Calculated properties

Task: estimate the LAK result for a (112̄0)-oriented surface of rhombohedral ordered Sn₀.₅Ge₀.₅Se₀.₅Te₀.₅ [R3m, No. 160] (8.4 Å film).
Answer: ionization potential 4.87 eV

Q: What does hybrid DFT (HSE06) give for a (100)-oriented surface of tetragonal BaCuPS₄ [I4̄, No. 82] (16.9 Å film)?
A: The computed band gap is 3.30 eV.

Q: What does DFT (LDA) give for neutral titanium on the palladium site (14-fold site) in rhombohedral Ti₃Pd₄ [R3̄, No. 148] (28-atom cell)?
A: The density of states within about 0.4 eV of the Fermi level is 1.190 states/eV per atom.

Q: What does revTPSS give for trigonal TlAlMo₂O₈ [P3̄m1, No. 164] (remark: doubtful: it includes the strain energy of another functional's geometry)?
A: The formation energy is -2.01 eV/atom.

Task: estimate the DFT (r2SCAN) result for Y3Ru2Au [P4/mmm].
Answer: computed band gap 0.00 eV

Task: estimate the hybrid DFT (HSE06) result for hexagonal Zr₆PdTe₂ [P6̄2m, No. 189] (remark: doubtful: it includes the strain energy of another functional's geometry).
Answer: formation energy -0.73 eV/atom

Task: estimate the DFT (r2SCAN) result for Si substituting for B (site 3 of 3) in AlB6N7 [C2] (1 in 24).
Answer: lattice constant a 8.324 Å, lattice constant b 3.766 Å, lattice constant c 5.946 Å, mean distance from the doped site to its 4 nearest neighbours 1.717 Å and change in volume per atom 1.862 %

Q: What does hybrid DFT (HSE06) give for orthorhombic ordered W₀.₅Mo₀.₅Ge₀.₅Si₁.₅ [Cmcm, No. 63] (remark: doubtful: it includes the strain energy of another functional's geometry)?
A: The formation energy is -0.34 eV/atom.